DFT results

With HSE06 with independent particles, we obtain for SrGa₂As₂ [No. 10] (wavelength: 589) an α at 589 nm based on the HSE06 electronic structure of 6.15 per μm and an ε∞ (HSE06-IPA) of 10.59.
Calculations on K2Ga3 [I4/mmm] (wavelength: 589) with HSE06 with independent particles yield an α at 589 nm based on the HSE06 electronic structure of 50.66 per μm and an ε∞ (HSE06-IPA) of 14.61.